Calculated properties

AlAs₅Ga₃In₂Sb [Cm] was studied in HSE06 hybrid DFT (remark: doubtful: it includes the strain energy of another functional's geometry), where its formation energy referenced to the Cm phases of In₂Ga₃AlAs₆ and In₂Ga₃AlSb₆ equals 30.43 meV/atom.